According to HSE06-D3(BJ)//r2SCAN+rVV10, the reaction Ge-H* + ZnEt2 → Ge-ZnEt* + C2H6 (ligand exchange on a hydrogen-ended surface) on Ge(111) saturated with one H on every outermost Ge atom (1.25 nm² cell) (remark: not checked against measurements) has a surface reaction barrier from the adsorbed reactant, E_act of 1.10 eV, an apparent activation energy (TS relative to the separated reactants) of 0.56 eV, an E_a,rev (from adsorbed products) of 2.19 eV and an overall barrier height, largest energy difference between any state and a later, higher one, counting desorption of 1.10 eV. At the DD-PBE0 on HSE06 geometries level, Si on Hf's site next to Ta on Hf's site in monoclinic HfO2 (space group P21/c) (charge 0, spin 1/2, about C1 symmetry) shows a total spin population on the Hf atoms of 0.04 electrons, a total spin population on the O atoms of 0.35 electrons, a total spin population on the Si atoms of 0.60 electrons and a total spin population on the Ta atoms of 0.01 electrons. According to r2SCAN ΔSCF, an O atom (neighbours Ga at 1.81 Å (which has 4 O), Zn at 1.93 Å (4 O), Ga at 2.02 Å (4 O); 2.62 Å from the defect) at interstitial H (charge -1; as H on metal; nearest metals Ga at 1.6 Å, Zn at 2.7 Å, Ga at 3.1 Å, Ga at 3.2 Å and Zn at 3.3 Å) in a-In–Ga–Zn–O with cation ratio In:Ga:Zn = 1:4:1 (remark: not checked against measurements; a learned potential made the glass; usually not the lowest form at this charge; without the cell's charged background, about 0.2 eV higher per unit of positive charge) has an O 1s BE shift vs. mean O BE of the defect-free film of -0.51 eV. According to r²SCAN, an ordered substitutional alloy with S occupying 1/8 of the N sites in TiN (space group Fm-3m, no. 225) (neutral Ti8N7S cell of symmetry Fm-3m, in tension along [100], other stresses relaxed) has a transverse strain perpendicular to the loading direction and to [010] at 15% tensile strain of -2.2 %, a transverse strain perpendicular to the loading direction and to [010] at 17.5% tensile strain of -2.5 % and a transverse strain perpendicular to the loading direction and to [010] at 20% tensile strain of -2.8 %. According to HSE, the complex formed by nitrogen substituting for oxygen and nitrogen substituting for oxygen in rutile GeO2 (space group P42/mnm, no. 136) (charge +1, spin 1/2, about C1 symmetry, nucleus: Ge with 5 O at 1.86 to 1.94 Å and 1 N at 1.96 Å, 2.74 Å from the atom with the most spin) (remark: this charge is never the stable one; the isotropic part lacks core polarization) has a ⁷³Ge A-tensor principal component with the smallest absolute value of -21.5 MHz, a ⁷³Ge hyperfine principal value A_2 (ordered by magnitude) of -21.7 MHz and a largest-magnitude principal value of the ⁷³Ge hyperfine tensor of -25.6 MHz. According to LAK on r2SCAN geometries, a Zn atom (bonded to 4 O; 3.45 Å from the defect) at an O vacancy holding one H (charge +1; as H on metal; the missing O was bonded to 1 In and 2 Ga; nearest metals Ga at 1.6 Å, Ga at 2.8 Å, In at 2.8 Å, In at 2.9 Å and Zn at 3.2 Å) in a-In–Ga–Zn–O with cation ratio In:Ga:Zn = 1:2:1 (remark: such values missed their lab check; a learned potential made the glass) has a ⁶⁷Zn quadrupolar coupling constant C_Q of 25.5 MHz. According to r²SCAN, substitutional tantalum on an hafnium site in a-Hf41Si11N48 (mean over sites) (remark: not checked against measurements; a learned potential made the glass) has a site-substitution energy against elemental bulk Ta and Hf of 1.47 eV. At the DD-PBE0 on HSE06 geometries level, iron substituting for indium in ZB InP (charge -1, spin 2, about D2d symmetry, nucleus: In with 4 P at 2.56 Å, 8.34 Å from the atom with the most spin, mean of 8 alike) (remark: the isotropic part lacks core polarization) shows an isotropic part of the ¹¹⁵In hyperfine interaction of 2.44 MHz and a ¹¹⁵In dipolar hyperfine coupling T (A∥ = A_iso + 2T) of 0.13 MHz.